First-principles data

Calculations on TaMn2B6 (P6/mmm) with MACE-MPA-0 (machine-learned potential) yield a bulk modulus of 240 GPa.